r²SCAN gives a (100) slab of N8 Sc1 Ti6 Zr1 in Fm-3m a γ_surf of 1.41 J/m^2.

r2SCAN+rVV10 gives a (131) slab of Bi2 Lu1 Na3 Te6 in C2/m a γ_surf of 0.40 J/m^2.

r2SCAN+rVV10 gives the (11-22) surface of KXe34F in P-6m2 a γ_surf of 0.05 J/m^2.

r²SCAN gives a (331) slab of Pd2 Si1 Zn1 in Fm-3m a γ_surf of 1.07 J/m^2.